{"formula": "conversion of [Cu(H2O)4]⁺ plus C2H7NO to [Cu(C2H7NO)(H2O)]⁺ plus 3 H2O in aqueous medium", "case": "ligand, in any protonation state: ethanolamine", "xc": "PBE0-D3(BJ)/SMD//B3LYP-D4 with 12 explicit outer waters", "remark": "the same calculation in ωB97M-V/SMD missed its lab check; the method's mean absolute error on like measurements is 2.2 log units", "decadic logarithm of the complexation constant at 25 °C": 4.2}
{"formula": "the aqueous equilibrium [Au(H2O)2]⁺ + C2H7NO ⇌ [Au(C2H7NO)(H2O)]⁺ + H2O", "case": "ligand, in any protonation state: ethanolamine", "xc": "DLPNO-CCSD(T)/CBS//B3LYP-D4 plus ωB97M-V/SMD solvation with no outer waters", "remark": "the same calculation in ωB97M-V/SMD missed its lab check; the method's mean absolute error on like measurements is 9.5 log units", "decadic logarithm of the complexation constant at 25 °C": 15.7}
{"formula": "aqueous-phase conversion of [Y(H2O)8]³⁺ to [Y(SO4)(H2O)7]⁺ by uptake of SO4²⁻ and loss of H2O", "case": "ligand, in any protonation state: sulfate", "xc": "PBE0-D3(BJ)/SMD//B3LYP-D4 with no outer waters", "remark": "the same calculation in ωB97M-V/SMD missed its lab check; the method's mean absolute error on like measurements is 8.8 log units", "decadic logarithm of the complexation constant at 25 °C": 12.5}
{"formula": "the aqueous equilibrium [Ru(H2O)6]²⁺ + C2H4NO2⁻ ⇌ [Ru(C2H4NO2)(H2O)4]⁺ + 2 H2O", "case": "ligand, in any protonation state: glycinate", "xc": "ωB97M-V/SMD//B3LYP-D4 with no outer waters", "remark": "this method missed its lab check; the method's mean absolute error on like measurements is 8.1 log units", "decadic logarithm of the complexation constant at 25 °C": 18.6, "standard reaction Gibbs energy at 25 °C [kJ/mol]": -106.4}
{"formula": "stepwise complex formation reaction [VO(H2O)5]²⁺ + Cl⁻ ⇌ [VOCl(H2O)4]⁺ + H2O in aqueous medium", "xc": "ωB97M-V/SMD//B3LYP-D4 with no outer waters", "remark": "this method missed its lab check; the method's mean absolute error on like measurements is 8.1 log units", "decadic logarithm of the complexation constant at 25 °C": 9.7, "standard reaction Gibbs energy at 25 °C [kJ/mol]": -55.1}
{"formula": "conversion of aqueous [Sn(H2O)5]²⁺ to [Sn(CH3N5)(OH)(H2O)2]⁺ with uptake of one CH2N5⁻ and loss of 2 H2O", "case": "ligand, in any protonation state: 5-aminotetrazolate", "xc": "ωB97M-V/SMD//B3LYP-D4 with 12 explicit outer waters", "remark": "this method missed its lab check; the method's mean absolute error on like measurements is 1.8 log units", "decadic logarithm of the complexation constant at 25 °C": 1.1, "standard reaction Gibbs energy at 25 °C [kJ/mol]": -6.4}
{"formula": "reaction [Cu(H2O)6]²⁺ + C6H5O7³⁻ ⇌ [Cu(C6H5O7)(H2O)3]⁻ + 3 H2O in aqueous solution", "case": "ligand, in any protonation state: citrate", "xc": "r2SCAN-D4/SMD//B3LYP-D4 with no outer waters", "remark": "the same calculation in ωB97M-V/SMD missed its lab check; the method's mean absolute error on like measurements is 8.8 log units", "decadic logarithm of the complexation constant at 25 °C": 24.2}
{"formula": "conversion of aqueous [Mg(H2O)6]²⁺ to [Mg(C2H4NO2)(H2O)4]⁺ with uptake of one C2H4NO2⁻ and loss of 2 H2O", "case": "ligand, in any protonation state: glycinate", "xc": "PBE0-D3(BJ)/SMD//B3LYP-D4 with no outer waters", "remark": "the same calculation in ωB97M-V/SMD missed its lab check; the method's mean absolute error on like measurements is 8.8 log units", "decadic logarithm of the complexation constant at 25 °C": 9.2}
{"formula": "formation of the neutral complex [Sr(C4H4O6)(H2O)7] from [Sr(H2O)9]²⁺ and C4H4O6²⁻ with release of 2 H2O in aqueous solution", "case": "ligand, in any protonation state: L-tartrate", "xc": "LC-ωPBE-D3(BJ)/SMD//B3LYP-D4 with no outer waters", "remark": "the same calculation in ωB97M-V/SMD missed its lab check; the method's mean absolute error on like measurements is 8.8 log units", "decadic logarithm of the complexation constant at 25 °C": 2.5}
{"formula": "reaction of [Ga(C3H4N2)(H2O)5]³⁺ with C3H4N2 in water to yield [Ga(C3H4N2)2(H2O)4]³⁺ and H2O", "case": "ligand, in any protonation state: pyrazole", "xc": "ωB97M-V/SMD//B3LYP-D4 with no outer waters", "remark": "this method missed its lab check; the method's mean absolute error on like measurements is 8.1 log units", "decadic logarithm of the complexation constant at 25 °C": 3.2, "standard reaction Gibbs energy at 25 °C [kJ/mol]": -18.4}
{"formula": "ligand substitution in aqueous medium according to [Cu(H2O)4]⁺ + C2H3O2⁻ → [Cu(C2H3O2)(H2O)] + 3 H2O", "case": "ligand, in any protonation state: acetate", "xc": "PBE0-D3(BJ)/SMD//B3LYP-D4 with no outer waters", "remark": "the same calculation in ωB97M-V/SMD missed its lab check; the method's mean absolute error on like measurements is 8.8 log units", "decadic logarithm of the complexation constant at 25 °C": 8.2}
{"formula": "aqueous equilibrium [In(C2O4)2(H2O)2]⁻ + C2O4²⁻ ⇌ [In(C2O4)3]³⁻ + 2 H2O", "case": "ligand, in any protonation state: oxalate", "xc": "ωB97M-V/C-PCM//B3LYP-D4 with no outer waters", "remark": "the same calculation in ωB97M-V/SMD missed its lab check", "decadic logarithm of the complexation constant at 25 °C": 20.5}
{"formula": "ligand exchange reaction [Ru(H2O)6]³⁺ + C3H3N2⁻ → [Ru(C3H4N2)(OH)(H2O)4]²⁺ + H2O in water", "case": "ligand, in any protonation state: pyrazole", "xc": "ωB97M-V/C-PCM//B3LYP-D4 with no outer waters", "remark": "the same calculation in ωB97M-V/SMD missed its lab check", "decadic logarithm of the complexation constant at 25 °C": 43.3}
{"formula": "aqueous complexation of [La(H2O)9]³⁺ with the dianion HPO4²⁻ yielding [La(HPO4)(H2O)7]⁺ plus 2 H2O", "case": "ligand, in any protonation state: phosphate", "xc": "r2SCAN-D4/SMD//B3LYP-D4 with 12 explicit outer waters", "remark": "the same calculation in ωB97M-V/SMD missed its lab check; the method's mean absolute error on like measurements is 1.9 log units", "decadic logarithm of the complexation constant at 25 °C": 4.7}
{"formula": "[Mn(H2O)6]²⁺ + C3H4N2 ⇌ [Mn(C3H4N2)(H2O)5]²⁺ + H2O in water", "case": "ligand, in any protonation state: pyrazole", "xc": "ωB97M-V/SMD//B3LYP-D4 with 12 explicit outer waters", "remark": "this method missed its lab check; the method's mean absolute error on like measurements is 1.8 log units", "decadic logarithm of the complexation constant at 25 °C": 2.9, "standard reaction Gibbs energy at 25 °C [kJ/mol]": -16.4}
{"formula": "formation of [Cu(C2O4)(H2O)]⁻ from [Cu(H2O)4]⁺ and C2O4²⁻ in aqueous solution with release of 3 H2O", "case": "ligand, in any protonation state: oxalate", "xc": "r2SCAN-D4/SMD//B3LYP-D4 with no outer waters", "remark": "the same calculation in ωB97M-V/SMD missed its lab check; the method's mean absolute error on like measurements is 8.8 log units", "decadic logarithm of the complexation constant at 25 °C": 11.5}
{"formula": "aqueous complexation of [In(H2O)6]³⁺ with the dianion C4H5NO4²⁻ yielding [In(C4H5NO4)(H2O)3]⁺ plus 3 H2O", "case": "ligand, in any protonation state: L-aspartate", "xc": "ωB97M-V/SMD//B3LYP-D4 with 12 explicit outer waters plus a DLPNO-CCSD(T) correction found without them", "remark": "the same calculation in ωB97M-V/SMD missed its lab check; the method's mean absolute error on like measurements is 2.3 log units", "decadic logarithm of the complexation constant at 25 °C": 15.5}
{"formula": "the aqueous equilibrium [In(H2O)6]³⁺ + SO3²⁻ ⇌ [In(SO3)(H2O)5]⁺ + H2O", "case": "ligand, in any protonation state: sulfite", "xc": "r2SCAN-D4/SMD//B3LYP-D4 with 12 explicit outer waters", "remark": "the same calculation in ωB97M-V/SMD missed its lab check; the method's mean absolute error on like measurements is 1.9 log units", "decadic logarithm of the complexation constant at 25 °C": 8.6}
{"formula": "conversion of aqueous [Co(H2O)6]²⁺ to [Co(C2H4NO2)(H2O)4]⁺ with uptake of one C2H4NO2⁻ and loss of 2 H2O", "case": "ligand, in any protonation state: acetohydroxamate", "xc": "ωB97M-V/SMD//B3LYP-D4 with 12 explicit outer waters", "remark": "this method missed its lab check; the method's mean absolute error on like measurements is 1.8 log units", "decadic logarithm of the complexation constant at 25 °C": 7.9, "standard reaction Gibbs energy at 25 °C [kJ/mol]": -44.8}
{"formula": "stepwise complex formation reaction [CoCl(H2O)5]²⁺ + Cl⁻ ⇌ [CoCl2(H2O)4]⁺ + H2O in aqueous medium", "xc": "r2SCAN-D4/SMD//B3LYP-D4 with 12 explicit outer waters", "remark": "the same calculation in ωB97M-V/SMD missed its lab check; the method's mean absolute error on like measurements is 1.9 log units", "decadic logarithm of the complexation constant at 25 °C": -0.6}
{"formula": "the aqueous equilibrium [Ru(H2O)6]³⁺ + C2H3O2⁻ ⇌ [Ru(C2H3O2)(H2O)5]²⁺ + H2O", "case": "ligand, in any protonation state: acetate", "xc": "LC-ωPBE-D3(BJ)/SMD//B3LYP-D4 with no outer waters", "remark": "the same calculation in ωB97M-V/SMD missed its lab check; the method's mean absolute error on like measurements is 8.8 log units", "decadic logarithm of the complexation constant at 25 °C": 16.3}
{"formula": "conversion of aqueous [Ni(H2O)6]²⁺ to [Ni(C3H5O3)(H2O)4]⁺ with uptake of one C3H5O3⁻ and loss of 2 H2O", "case": "ligand, in any protonation state: L-lactate", "xc": "r2SCAN-D4/SMD//B3LYP-D4 with 12 explicit outer waters", "remark": "the same calculation in ωB97M-V/SMD missed its lab check; the method's mean absolute error on like measurements is 1.9 log units", "decadic logarithm of the complexation constant at 25 °C": 6.8}
{"formula": "ligand exchange [ZrF(H2O)7]³⁺ + F⁻ → [ZrF2(H2O)6]²⁺ + H2O in water", "xc": "ωB97M-V/SMD//B3LYP-D4 with no outer waters", "remark": "this method missed its lab check; the method's mean absolute error on like measurements is 8.1 log units", "decadic logarithm of the complexation constant at 25 °C": 27.2, "standard reaction Gibbs energy at 25 °C [kJ/mol]": -155.0}
{"formula": "formation of the neutral complex [Zn(C3H5NO2S)(H2O)2] from [Zn(H2O)6]²⁺ and C3H5NO2S²⁻ with release of 4 H2O in aqueous solution", "case": "ligand, in any protonation state: L-cysteinate", "xc": "r2SCAN-D4/SMD//B3LYP-D4 with 12 explicit outer waters", "remark": "the same calculation in ωB97M-V/SMD missed its lab check; the method's mean absolute error on like measurements is 1.9 log units", "decadic logarithm of the complexation constant at 25 °C": 13.9}